DFT results

Within HSE06, Lu₂BiSbO₈ [#5] is found to have a volume of 12.4 Å³/atom.